| Crystal | Symmetry | Theory | Result |
|---|---|---|---|
| triclinic C18H32N8O6PtS4 | P-1, no. 2 | r²SCAN+rVV10 shifted to the HSE06 gap | index of refraction at 589 nm along a principal axis tilted 43° from b 1.44; index of refraction at 589 nm along a principal axis tilted 32° from a 1.79; refractive index (589 nm, 37° from c) 2.99 |
| monoclinic RbTlSe | P2_1/m, no. 11 | r²SCAN+rVV10 shifted to the HSE06 gap | refractive index (589 nm, 37° from c) 2.62; index of refraction along b at a wavelength of 589 nm 2.71; index of refraction at 589 nm along a principal axis tilted 13° from a 2.78 |
| trigonal ordered Mg0.5Zn0.5WN2 | P-3m1, no. 164 | r²SCAN shifted to the HSE06 gap | RI at 589 nm (polarization ⊥ c) 3.74; refractive index along the c axis at 589 nm 2.89 |
| monoclinic Cr2P3TeO12 | Cc, no. 9 | r²SCAN+U shifted to the HSE06 gap | index of refraction along b at a wavelength of 589 nm 1.90; refractive index n_a at 589 nm 1.95; refractive index along c* at a wavelength of 589 nm 2.14 |
| Y2GeTe4 | C2/m | r²SCAN+rVV10 shifted to the HSE06 gap | refractive index at 589 nm approximately along c* 4.10; index of refraction at 589 nm along a principal axis tilted 6° from a 5.26; index of refraction along b at a wavelength of 589 nm 5.41 |
| orthorhombic VP3O9 | P2_12_12_1, no. 19 | r²SCAN+U shifted to the HSE06 gap | refractive index n_a at 589 nm 1.67; index of refraction along b at a wavelength of 589 nm 1.63; refractive index along the c axis at 589 nm 1.66 |
| Rb4As2Se5 | Cm | r²SCAN+rVV10 shifted to the HSE06 gap | index of refraction at 589 nm along a principal axis tilted 5° from a 2.07; refractive index at 589 nm approximately along c* 2.29; index of refraction along b at a wavelength of 589 nm 2.35 |
| orthorhombic C12H22N4O2 | Fdd2, no. 43 | r²SCAN+rVV10 shifted to the HSE06 gap | refractive index n_a at 589 nm 1.83; index of refraction along b at a wavelength of 589 nm 1.55; refractive index along the c axis at 589 nm 1.82 |
| tetragonal CaCu2SiS4 | I-42m, no. 121 | r²SCAN shifted to the HSE06 gap | RI at 589 nm (polarization ⊥ c) 2.55; refractive index along the c axis at 589 nm 2.46 |
| tetragonal LaAcCuO4 | I4mm, no. 107 | r²SCAN shifted to the HSE06 gap | RI at 589 nm (polarization ⊥ c) 2.37; refractive index along the c axis at 589 nm 2.06 |
| orthorhombic LiTlThSe3 | Cmcm, no. 63 | r²SCAN+rVV10 shifted to the HSE06 gap | refractive index n_a at 589 nm 2.95; index of refraction along b at a wavelength of 589 nm 2.78; refractive index along the c axis at 589 nm 2.81 |
| Li2NiSn3O8 | R-3m | r²SCAN+U shifted to the HSE06 gap | RI at 589 nm (polarization ⊥ c) 1.89; refractive index along the c axis at 589 nm 1.87 |
| C15H20O2 | Cc | r²SCAN+rVV10 shifted to the HSE06 gap | refractive index (589 nm, 39° from c) 1.59; index of refraction at 589 nm along a principal axis tilted 17° from a 1.69; index of refraction along b at a wavelength of 589 nm 1.73 |
| rhombohedral Ni2Fe3V(PO4)6 | R3, no. 146 | r²SCAN+U shifted to the HSE06 gap | RI at 589 nm (polarization ⊥ c) 2.07; refractive index along the c axis at 589 nm 2.03 |
| Ge2SeS | Pmc21 | r²SCAN+rVV10 shifted to the HSE06 gap | refractive index n_a at 589 nm 4.11; index of refraction along b at a wavelength of 589 nm 4.22; refractive index along the c axis at 589 nm 4.46 |
| monoclinic CdPuCl6 | C2/m, no. 12 | r²SCAN+rVV10 shifted to the HSE06 gap | index of refraction along b at a wavelength of 589 nm 1.88; refractive index (589 nm, 53° from c) 1.99; index of refraction at 589 nm along a principal axis tilted 36° from a 2.04 |